Computed values

We ran rev-vdW-DF2 on the dissociation of adsorbed N2H4 into 2 adsorbed NH2 on Mo(110) at a Cp precoverage of 1.7 nm⁻² (lateral cell area: 1.75 nm²) (remark: not checked against measurements) and found that its Δ_rE for separately adsorbed species is -2.78 eV.
When the decomposition of adsorbed Ru(acac)(CO)₂ to adsorbed Ru(CO)₂ and adsorbed acetylacetonate on the (10-11) surface of ruthenium (acac: acetylacetonate) is calculated with optB88-vdW//rev-vdW-DF2 (remark: this method puts whole depositions too far uphill), the Δ_rE for separately adsorbed species is -0.29 eV.
When the reaction CF3C(O)2CC(CF3)O* → CC(CF3)O* + CF3C(O)O* on Rh(211) is calculated with optB88-vdW//rev-vdW-DF2 (remark: not checked against measurements), the Δ_rE for separately adsorbed species is -1.73 eV.
When the reaction H2O* → OH* + H* on Si-terminated tetragonal MoSi2(112) precovered with 12.1 O per nm² (1.24 nm² cell) is calculated with r2SCAN+rVV10//rev-vdW-DF2 (remark: not checked against measurements; the surface itself rearranges; the layer rearranges into a higher form than its reference, and a lower one may exist; the layer has a lower arrangement that the search missed; may include a further rebuilding of the surface), the Δ_rE for separately adsorbed species is -1.21 eV.
When the reaction Mo(MeCp)(CO)2(NO) → Mo(MeCp)(CO)(NO)* + CO* (Mo(MeCp)(CO)2(NO) = dicarbonyl(methylcyclopentadienyl)(nitrosyl)molybdenum) on bare Cu(111) (0.88 nm² cell) is calculated with RPBE//r2SCAN+rVV10 (remark: not checked against measurements), the ΔE_rxn (separated reactants → adsorbed products) is 0.69 eV.
We ran ωB97M-V//r2SCAN+rVV10 on the reaction Mo(CO)6 → Mo(CO)5* + CO at a full inhibitor layer of butylphosphonic acid (bound by BuPO3H2 + OH* → PC4H10O3* + H2O; 3.4 per nm²), less one molecule per cell, on amorphous SiO2 with 4.1 OH per nm² (1.45 nm² cell) (remark: not checked against measurements; one patch of a glass that a learned potential made; the slab has a lower form) and found that its ΔE_rxn (separated reactants → adsorbed products) is 0.61 eV and its reaction energy between isolated reactants and isolated products is 0.78 eV.
When the surface step CH₂CCCCH₂(ads) → CH₂CC(ads) + CH₂C(ads) on CsCl-structured RuSi(110) with mixed Ru/Si termination is calculated with RPBE//rev-vdW-DF2 (remark: not checked against measurements), the Δ_rE for separately adsorbed species is -0.34 eV.
We ran HSE06-D3(BJ)//r2SCAN+rVV10 on the etch step (*Si)SiF3 + F2(g) → *SiF + SiF4(g) (F2 breaking the last Si-Si back bond; once the site has reacted with 2 HF) on mono-H-terminated Si(100)-(2×1) (one H bonded to each dimer atom) (surface unit cell of 1.18 nm²) (remark: not checked against measurements) and found that its ΔE (separated reactants → separated products) is -7.81 eV.
We ran RPBE//rev-vdW-DF2 on the loss of one H atom from adsorbed CNH to the W(110) surface, leaving CN* and H* (remark: not checked against measurements) and found that its Δ_rE for separately adsorbed species is -0.83 eV.
When the reaction Rh(C2H5)(CO)2* → Rh(CO)2* + C2H5* on Al/Rh-terminated RhAl(110) is calculated with rev-vdW-DF2 (remark: this method puts whole depositions too far uphill), the Δ_rE for separately adsorbed species is -0.21 eV.
We ran ωB97M-V//r2SCAN+rVV10 on the reaction O-H* + HfCp2Me2 → O-Hf(C5H5)Me2* + CpH (HfCp2Me2 = bis(cyclopentadienyl)dimethylhafnium) at a full inhibitor layer of aniline (bound by aniline + OH* → C6H6N* + H2O; 4.2 per nm²), less one molecule per cell, on amorphous HfO₂ with 6.7 OH/nm² (1.19 nm² surface unit cell) (remark: not checked against measurements; a surface atom is drawn up, over an unknown barrier; one patch of a glass that a learned potential made) and found that its ΔE_rxn (separated reactants → adsorbed products) is 0.78 eV and its reaction energy between isolated reactants and isolated products is 0.97 eV.
We ran RPBE//rev-vdW-DF2 on surface decomposition of MoH₂* to MoH* + H* on the Si termination of Mo₃Si(110) (remark: this method puts whole depositions too far uphill) and found that its Δ_rE for separately adsorbed species is 0.24 eV.
When the reaction CN* → C* + N* on Ni/Si-terminated NiSi(010) (axes b < a < c) is calculated with r2SCAN+rVV10//rev-vdW-DF2 (remark: not checked against measurements), the Δ_rE for separately adsorbed species is -0.59 eV.
When the reaction Si-Si + H2O → Si-OH + H-Si of one molecule with one Si-Si bond in hydrogenated a-Si containing 10 atomic percent hydrogen (represented by H₁₂Si₁₀₈) (lowest obtained in a survey of bonds of the same type) is calculated with r2SCAN on r2SCAN+rVV10 geometries (remark: the same calculation in r2SCAN+rVV10 missed its lab check on reaction energies; a learned potential made the glass; some cells of the glass have a lower form; includes a settling of the glass itself), the Δ_rE relative to the infinitely separated molecule and glass, negative if exoergic is -1.84 eV.